First-principles data

formula & space group & system & functional & calculated bandgap energy [eV] \\
\hline
KSbBr$_4$ & C2/m, monoclinic & - & DD-r2SCANH & 3.00 \\
C5H14ClN3 & P21/c & - & DSH & 8.35 \\
Sc$_5$CoGa$_4$ & P4/mmm, tetragonal & -3% equibiaxial strain in (001) & LDA & 0.00 \\
Cd$_5$MgS$_5$Se & Cm, monoclinic & - & HSE06@PBE & 2.13 \\